{"compound": "cubic Sc2O3", "system": "O vacancy defect (VO), charge +2, atom: O with 4 Sc at 2.00 to 2.34 Å, 2.7 Å from the defect", "method": "PBEsol ΔSCF on r2SCAN geometries", "remark": "such values missed their lab check", "O 1s binding energy shift with respect to the pristine bulk [eV]": 0.66}
{"compound": "aluminum at the coincidence-lattice interface of copper (111) with the (0001) face of β-phase Si3N4", "system": "areal solute density 1/0.50 nm⁻², commensurate 9:1 surface cells, θ = 0°, ε(Si3N4) = -0.3%, -0.3%", "method": "r²SCAN", "remark": "not checked against measurements; an idealized interface, with no sites tried inside the Si3N4", "solute binding energy at the most stable site relative to a substitutional site in bulk Cu, negative if bound [eV]": -0.27}
{"compound": "Ca/Si co-substituted wurtzite Al0.67Sc0.33N with cation-site fractions of 2.08% Ca and 2.08% Si", "system": "stress-free, Al30Sc16SiCaN48 SQS supercell, one configuration, monodomain", "method": "LDA", "remark": "not checked against measurements", "elastic stiffness coefficient c11 (Voigt notation) [GPa]": 301, "elastic stiffness coefficient c12 (Voigt notation) [GPa]": 154, "elastic stiffness coefficient c13 (Voigt notation) [GPa]": 140, "elastic stiffness coefficient c33 (Voigt notation) [GPa]": 188, "elastic stiffness coefficient c44 (Voigt notation) [GPa]": 99}
{"compound": "gas-phase reaction Al(N(CH3)2)2(dmap) → Al(CH3N(CH3)CH2CH(CH2)O)(N(CH3)2) + HN(CH3)2", "system": "dmap: 1-dimethylamino-2-propoxide", "method": "rev-vdW-DF2//PBE0-D3(BJ)", "remark": "not checked against measurements", "enthalpy of reaction at 298 K [kJ mol⁻¹]": 195.5}
{"compound": "β-Ga2O3", "space_group": "C2/m", "system": "vacancy of Ga next to interstitial H, in its lowest form at each charge", "method": "HSE06", "remark": "the supercell may bias an open shell's anisotropy; not checked against measurements", "thermodynamic transition level ε(-1/-2) relative to the valence band maximum at a hydrostatic volumetric strain of -1.5% [eV]": 2.146, "thermodynamic transition level ε(-1/-2) relative to the valence band maximum at a hydrostatic volumetric strain of +1.5% [eV]": 2.055, "ε(-1/-2) − E_VBM at -2% biaxial (001) strain [eV]": 2.051, "ε(-1/-2) − E_VBM at +2% biaxial (001) strain [eV]": 1.970, "(-1/-2) charge transition level above the VBM at -1% strain under uniaxial stress along [100] [eV]": 2.157, "(-1/-2) charge transition level above the VBM at +1% strain under uniaxial stress along [100] [eV]": 2.042}
{"compound": "In-Ga-Zn oxide (amorphous, 4:1:1 metal atomic ratio)", "system": "In atom (bonded to 5 O; to 6 O without the defect; 2.45 Å from the defect) at interstitial H (charge -1; as a hydroxyl; nearest metals Ga at 2.3 Å, In at 2.4 Å, In at 2.6 Å, Zn at 2.7 Å and In at 2.7 Å)", "method": "LAK on r2SCAN geometries", "remark": "such values missed their lab check, which had only other elements; a learned potential made the glass; metals trap two of the electrons, and in HSE06 such forms are almost never as stable as charge +1", "¹¹⁵In NQCC (C_Q) [MHz]": 138}
{"compound": "one Au atom on defect-free freestanding single-layer GaS", "system": "activated state for permeation through the membrane", "method": "r2SCAN+rVV10", "distance from the sheet's mid-plane [Å]": 1.57, "net atomic charge of Au from Bader analysis [e]": -0.11, "Hirshfeld magnetic moment of Au [Bohr magnetons]": 0.07, "total spin magnetic moment [Bohr magnetons]": 1, "d_min(Au–S) [Å]": 2.31, "d_min(Au–Ga) [Å]": 2.41}
{"compound": "a-InGaZnO4", "system": "O atom (of those within 4 Å) whose 1s level changes most at an O vacancy (charge 0)", "method": "r2SCAN with half a core hole", "remark": "such values missed their lab check; a learned potential made the glass; some sites may ionize in a larger cell; some sites include a lasting rearrangement of the glass", "mean E_onset at the O K edge (6 sites bonded to 2 In + 1 Ga, threshold 0.25 Mb, broadening 1 eV, calibrated to expt. ZnO peak) [eV]": 531.39, "O K-edge onset for O bonded to 2 In + 1 Ga + 1 Zn (σ = 0.25 Mb, 1 eV broadening, calibrated to expt. ZnO peak, avg. of 8 sites) [eV]": 531.56, "mean E_onset at the O K edge (3 sites bonded to 2 In + 2 Zn, threshold 0.25 Mb, broadening 1 eV, calibrated to expt. ZnO peak) [eV]": 531.32, "mean E_onset at the O K edge (3 sites bonded to 3 In + 1 Ga, threshold 0.25 Mb, broadening 1 eV, calibrated to expt. ZnO peak) [eV]": 531.25, "mean E_onset at the O K edge (4 sites bonded to 1 In + 2 Ga, threshold 0.25 Mb, broadening 1 eV, calibrated to expt. ZnO peak) [eV]": 531.45, "O K-edge onset for O bonded to 1 In + 1 Ga + 1 Zn (σ = 0.25 Mb, 1 eV broadening, calibrated to expt. ZnO peak, avg. of 7 sites) [eV]": 531.51}
{"compound": "Mo2C", "space_group": "Pbcn, #60", "system": "hydrogen trapped by the molybdenum vacancy, H adjacent to 3 Mo and 1 C, including the cost of creating the Mo vacancy, relative to gas-phase H2 and pure molybdenum", "method": "r2SCAN+rVV10 on rescaled r2SCAN geometries", "remark": "not checked against measurements", "dissolution energy neglecting zero-point vibrations [eV]": 2.45, "energy of dissolution (r2SCAN ZPVE included) [eV]": 2.50}
{"compound": "HfI4 adsorbate on a clean TiO2(101) substrate (anatase phase)", "system": "0.86 intact molecules per nm²", "method": "r2SCAN+rVV10", "remark": "not checked against measurements", "adsorption energy E_ads (negative = exothermic) [eV]": -2.52}
{"compound": "gaseous Ta(SiH2Cl)Cl4", "method": "ωB97X-D3(BJ)", "dipole moment μ [D]": 1.99}
{"compound": "Si", "system": "N–vacancy pair (NSi–VSi), charge 0, Cs symmetry, local vibrational mode: the 2nd highest of 2", "method": "r²SCAN", "change in harmonic vibrational frequency on ¹⁵N labelling of the ¹⁴N atom of the defect [cm⁻¹]": -17.7, "harmonic frequency shift on substituting ³⁰Si for ²⁸Si at a neighboring site 1.84 Å from the defect N atom [cm⁻¹]": -2.5}
{"compound": "cubic BN", "system": "N vacancy defect (VN), charge +2, spin 1/2, about Td symmetry, nucleus: N with 4 B at 1.54 to 1.57 Å, 3.78 Å from the atom with the most spin, mean of 12 alike", "method": "DD-PBE0 on HSE06 geometries", "isotropic ¹⁴N hfcc [MHz]": 1.05, "¹⁴N anisotropic hyperfine constant b (A∥ = a + 2b) [MHz]": 0.14, "CQ(¹⁴N) [MHz]": 0.14, "Voronoi spin population of the atom [electrons]": 0.002}
{"compound": "H_i defect in amorphous Ga-Zn oxide, cation ratio Ga:Zn = 1:2", "system": "model 7 (156 atoms/cell)", "method": "HSE06 + transition-state theory with r2SCAN prefactors", "remark": "a learned potential made the glass; the activation energy is too high, to judge by measurements", "trap-limited defect diffusivity at 100 °C as log10(D in cm²/s), EF at the CBM, trapping in charge state -1": -20.6, "trap-limited defect diffusivity at 200 °C as log10(D in cm²/s), EF at the CBM, trapping in charge state -1": -16.5, "trap-limited defect diffusivity at 300 °C as log10(D in cm²/s), EF at the CBM, trapping in charge state -1": -13.8, "trap-limited defect diffusivity at 400 °C as log10(D in cm²/s), EF at the CBM, trapping in charge state -1": -12.0}
{"compound": "H3PO4-assisted aqueous-phase reaction GeH2(GeH3)-GeH3 + H2O (Ge–Ge cleavage, Ge cluster model)", "system": "reactants plus 3 explicit H2O, etchant conc. 1 M, direct non-adduct route", "method": "r2SCAN-D4/SMD//B3LYP-D4", "remark": "this method missed its lab check", "Gibbs free energy of the reactant complex relative to the separated reactants at 25 °C [kJ mol⁻¹]": 25.3, "Gibbs free energy change from the isolated reactants to the first transition state, where the germanium–oxygen bond forms and the germanium–germanium bond breaks, at 25 °C [kJ mol⁻¹]": 177.0, "ΔG(INT) relative to isolated reactants (bond cleaved, new group on central atom, T = 25 °C) [kJ mol⁻¹]": 154.7, "G_rel of the product complex (25 °C, reference: infinitely separated reactants) [kJ mol⁻¹]": 47.9}
{"compound": "Ge", "system": "interstitial Na atom (Na_i)", "method": "DD-RSH-CAM", "remark": "a lower state may be missing; this method missed its lab check", "highest thermodynamically stable charge state [e]": 1, "minimum stable charge state [e]": 0.00}